DFT results

Calculations on 1T-titanium diselenide (space group P3̄m1) with MS2 yield a lattice constant a of 3.539 Å and a lattice constant c of 6.376 Å. In experiments on TiSe2 (P-3m1), a = 3.548, c = 5.998 Å (CdI2 type).